DFT results

Formula & Space group & Theory & Result \\
\hline
SrAg$_6$F$_8$ & R-3 & GW (G0W0 from r2SCAN) & quasiparticle weight at valence top 0.73; quasiparticle weight at conduction bottom 0.80 \\
KNiIrF$_6$ & Imma & r2SCAN+U & theoretical band gap 2.34 eV \\